DFT results

| compound | space group | theory | remark | energy relative to the P3121 structure [meV/atom] |
|---|---|---|---|---|
| Te | Pm$\bar{3}$m | PBE+D3 | doubtful | 23.81 |
| rutile (TiO$_2$) | - | r²SCAN | doubtful: it includes the strain energy of another functional's geometry | -140.3 |
| Se | Pm$\bar{3}$m | PET-MAD-S 1.6 (machine-learned potential) | doubtful: it includes the strain energy of another functional's geometry | 203.0 |
| HgTe | F$\bar{4}$3m | r²SCAN+D4 | doubtful: it includes the strain energy of another functional's geometry | -25.55 |